Calculated properties

At the B3LYP-D4/C-PCM level, the second transition state in the aqueous cleavage of the Si-Cl bond of Si(OSiH3)3-Cl (a cluster model of SiO2 with leftover Cl) by acid hydrolysis with H3O⁺ (3 further explicit waters, etchant at 1 mol/L, associative path; at this point: Si-Cl breaks and H transfer) shows a silicon–chlorine separation along the bond to the leaving group of 2.613 angstrom and an imaginary frequency magnitude of 44 cm^-1.
According to ωB97X-D3(BJ), the gas-phase oxidative addition Co(CH2CHCH2)(CO)2 + SiH2Cl2 → Co(CH2CHCH2)(SiH2Cl)Cl(CO)2 (remark: a species has a lower, rearranged form) has a distance in the product between the formerly bonded Si and Cl atoms of 2.58 angstrom, a Mayer's bond order for the ruptured silicon-chlorine bond in the reaction product of 0.31, a newly formed Co–Si bond distance in the product of 2.26 angstrom, a BO_Mayer(Co–Si) of the new bond in the product of 0.72, a newly formed Co–Cl bond distance in the product of 2.27 angstrom and a BO_Mayer(Co–Cl) of the new bond in the product of 0.79.